{"compound": "uncovered (111) face of iridium", "system": "band of the C-H stretch of CH2 bonded to C and Ir (the lower in wavenumber of 2 such; one mode per cell) at the reacting site after the step ZnEt* → Zn* + Et* (earlier: ZnEt2 dissociates at its bond to Et), 1.0 nm² cell", "method": "r2SCAN+rVV10", "remark": "not checked against measurements; noisy force constants; the product may have lower forms", "IR intensity per cell with the field normal to the surface [km/mol]": 0.1}
{"compound": "hydroxylated α-cristobalite SiO₂(101) (single silanols, 4.9 OH/nm²)", "system": "band of the Al-O stretch of OH bonded to Al and Hf (mixed with the Hf-O stretch of OH bonded to Al and Hf; Hf-O stretch of OH bonded to Hf and Si; one mode per cell) at the reacting site after the step Hf-O-H* + AlMe3 → Hf-O-AlMe2* + CH4 (earlier: HfCl4 binds at O-H and loses Cl as HCl, then H2O replaces the grafted group's Cl with OH, releasing HCl (three times)), 1.6 nm² cell", "method": "rev-vdW-DF2", "remark": "not checked against measurements; the product may have lower forms; less sure, as it couples to atoms that were held", "IR intensity per cell with the field normal to the surface [km/mol]": 4.2}